Crystal & Symmetry & Functional & Compression modulus [GPa] \\
\hline
BiI$_{2}$Br & P1, No. 1 & HSE06+D3(BJ) & 14 \\
NiAgCu5 & I4mm & SevenNet-0 (machine-learned potential) & 136 \\
NiPt$_{2}$Ag$_{5}$ & Cmmm, No. 65 & EAM (force field) & 142 \\
Sn$_{4}$Ge$_{6}$SiC & Cm, No. 8 & PET-MAD-S 1.6 (machine-learned potential) & 63 \\
AgPtCu$_{10}$ & I4/mmm, No. 139 & SevenNet-0 (machine-learned potential) & 139 \\
Y$_{5}$ScNi$_{2}$Zn$_{4}$ & C2/m, No. 12 & r2SCAN & 74 \\
RuCo$_{4}$NiCu$_{2}$ & Immm, No. 71 & SevenNet-l3i5 (machine-learned potential) & 229 \\
K$_{2}$AgAuS$_{2}$ & Amm2, No. 38 & PBEsol & 29 \\
Sn$_{2}$PtS$_{6}$ & C2/m, No. 12 & rVV10 & 41 \\
Ti4Fe5Al & P4/mmm & SevenNet-l3i5 (machine-learned potential) & 213 \\
Li2AlGaSeTe3 & P1 & PBEsol & 32 \\
Ca$_{2}$CrSbO$_{6}$ & P2$_{1}$/c, No. 14 & MACE-MPA-0 (machine-learned potential) & 150 \\